Computed values

Q: What does r2SCAN+D4 give for LiPt2 in P-3m1, #164?
A: The shear modulus G is 68 GPa and the modulus of elasticity is 179 GPa.

Task: estimate the r2SCAN+rVV10 result for Cd6Te5S in P-421m, #113.
Answer: shear modulus G 14 GPa and modulus of elasticity 38 GPa

Q: What does r2SCAN give for Rb2Rh4SiAs3 in Amm2, #38?
A: The shear modulus G is 33 GPa and the modulus of elasticity is 81 GPa.

Q: What does r2SCAN give for Ti5CuAl4 in P4/m, #83?
A: The shear modulus G is 69 GPa and the modulus of elasticity is 173 GPa.